DFT results

r2SCAN meta-GGA run on chalcopyrite copper gallium telluride, Sb on the Te site (Sb_Te), sublattice concentration 1/16 finished: energy of substitution = 0.88 eV
DFT-LDA run on orthorhombic SbI₄ (space group Imma), Pb on the Sb site (Pb_Sb), sublattice concentration 1/6 finished: energy of substitution = -0.42 eV
PBE+D3(BJ) run on hexagonal TiMoSe₄ (space group P6̄m2), Bi on the Mo site (Bi_Mo), sublattice concentration 1/4 finished: energy of substitution = 4.11 eV
DFT (PBEsol) run on orthorhombic Pb₃Si₅ (space group Pmm2), B on the Si site (B_Si) (site 2 of 5), sublattice concentration 1/20 finished: energy of substitution = 0.33 eV
DFT (PBEsol) run on tetragonal ScTaPd₆ (space group P4/mmm), Zr on the Sc site (Zr_Sc), sublattice concentration 1/4 finished: energy of substitution = 0.93 eV
PET-OMat-S (machine-learned potential) run on tetragonal GeSiS₄ (space group I4̄), Ga on the Si site (Ga_Si), sublattice concentration 1/5 finished: energy of substitution = 0.85 eV
PET-OMAD-S (machine-learned potential) run on tetragonal CuTi₂S₄ (space group I4₁/amd), Ga on the Cu site (Ga_Cu), sublattice concentration 1/4 finished: energy of substitution = 0.11 eV
WC run on Ag8K2Se3Te3 (space group Pmm2, no. 25), K-site Rb (19-fold site), site fraction 1/4 (remark: doubtful: it includes the strain energy of another functional's geometry) finished: energy of substitution = -0.05 eV
optB88-vdW run on rhombohedral ScGa₂AlO₆ (space group R3), Mg on the Ga site (Mg_Ga) (site 2 of 2), sublattice concentration 1/8 (remark: doubtful: it includes the strain energy of another functional's geometry) finished: energy of substitution = -0.15 eV
DFT (PBE) run on rhombohedral Ga₇As₄Sb₃ (space group R3), Se on the As site (Se_As) (site 2 of 2), sublattice concentration 1/8 (remark: doubtful) finished: energy of substitution = -0.16 eV
DFT (PBE) run on trigonal GaAlNP (space group P3m1), O on the N site (O_N), sublattice concentration 1/9 (remark: doubtful) finished: energy of substitution = -1.27 eV
DFT (PBE) run on rhombohedral Li₂Si (space group R3̄m), Ge on the Si site (Ge_Si), sublattice concentration 1/8 (remark: doubtful: it includes the strain energy of another functional's geometry) finished: energy of substitution = -0.31 eV
LAK run on rutile ruthenium oxide, P on the O site (P_O), sublattice concentration 1/16 (remark: doubtful: it includes the strain energy of another functional's geometry) finished: energy of substitution = 3.91 eV
rVV10 run on hexagonal boron nitride (space group P6̄m2), C on the N site (C_N) (site 1 of 2), sublattice concentration 1/24 finished: energy of substitution = 4.01 eV
optB86b-vdW run on hexagonal W₃MoS₄Se₄ (space group P6̄m2), As on the Se site (As_Se) (next to 3 Mo), sublattice concentration 1/12 (remark: doubtful: it includes the strain energy of another functional's geometry) finished: energy of substitution = 1.54 eV
PET-OMat-S (machine-learned potential) run on orthorhombic IrSbS (space group Pmn2₁), Se on the S site (Se_S), sublattice concentration 1/8 finished: energy of substitution = 0.13 eV
optB88-vdW run on 2H-MoTe2 (space group P63/mmc), S substituting for Te, 1 in 16 (remark: doubtful: it includes the strain energy of another functional's geometry) finished: energy of substitution = -1.14 eV
r2SCAN+rVV10 run on delta3-molybdenum mononitride, vanadium on the Mo site (site 2 of 2), sublattice concentration 1/16 finished: energy of substitution = -1.33 eV
PET-OMAD-S (machine-learned potential) run on monoclinic SnPt₂Se₆ (space group C2/m), Br on the Se site (Br_Se) (next to 3 Pt), sublattice concentration 1/18 (remark: doubtful: it includes the strain energy of another functional's geometry) finished: energy of substitution = 0.46 eV
r2SCAN+D3(BJ) run on bismuth trisulfide, Br on the S site (Br_S) (3-fold site) in a sheet, sublattice concentration 1/18 (remark: doubtful: it includes the strain energy of another functional's geometry) finished: energy of substitution = 0.13 eV
r2SCAN+rVV10 run on trigonal NbW₂Mo₂C₅ (space group P3m1), Ti on the W site (Ti_W) (site 2 of 2), sublattice concentration 1/8 (remark: doubtful: it includes the strain energy of another functional's geometry) finished: energy of substitution = 0.37 eV
DFT (PBE) run on rhombohedral silver indium telluride (space group R3m), Mg on the Ag site (Mg_Ag), sublattice concentration 1/7 finished: energy of substitution = -1.19 eV
DFT (PBEsol) run on monoclinic Pt₄Ni₄Ge₃Si₅ (space group Pm), Fe on the Ni site (Fe_Ni) (next to 4 Pt and 6 Si), sublattice concentration 1/8 finished: energy of substitution = -0.08 eV
SCAN run on monoclinic In₂GaSb₃ (space group Cm), Sn on the Ga site (Sn_Ga), sublattice concentration 1/5 (remark: doubtful: it includes the strain energy of another functional's geometry) finished: energy of substitution = 0.52 eV